DFT results

PdNi2 (P-3m1), Co substituting for Pd, 25% Co
functional: GGA-PBEsol
remark: doubtful
average DOS within approximately ±0.4 eV of the Fermi level: 1.464 states/eV per atom
total spin magnetic moment of the cell: 7.793 Bohr magnetons
maximum spin magnetic moment on a single atom: 1.788 Bohr magnetons

orthorhombic SnGeO₄ (Pnc2), V_O⁰ center (next to 2 Ge and 1 Sn), pure-element reservoirs, 24-atom supercell
functional: GGA-PBE
defect formation energy: 3.73 eV